First-principles data

compound; space group; case; method; result
orthorhombic NbFe4B2 (niobium iron boride); Cmmm, orthorhombic; (100)-oriented surface, 6.7 Å thick film; PBEsol+DMFT; "long-time d-shell moment in the paramagnet (maximum over sites) 1.955 μB; max. d-shell μ_inst 2.425 μB"
orthorhombic InGa7Sb8 (indium gallium antimonide); Pmm2, orthorhombic; point defect V_Sb^× (site 2 of 6), 32-atom simulation cell, with respect to the elemental phases; r2SCAN; formation energy E_f 2.66 eV